We ran PBEsol on trigonal Li2F (#164) (remark: doubtful) and found that its resistivity from phonons at 300 K (along c) is 115.2 μΩ cm and its electron-phonon coupling constant λ is 0.189.